{"formula": "Ta3MnRh4", "sg": "I4/mmm", "xc": "MS1", "net moment [μB per atom]": 0.42}
{"formula": "MnCu4In", "sg": "F-43m", "case": "+3% uniaxial strain along [110]", "xc": "SCAN+rVV10", "net moment [μB per atom]": 0.70}
{"formula": "Mn2RuAl3", "sg": "P4/mmm", "xc": "r2SCAN", "net moment [μB per atom]": 1.03}
{"formula": "YVOSe2", "sg": "C2/m", "xc": "AM05+U", "net moment [μB per atom]": 0.41}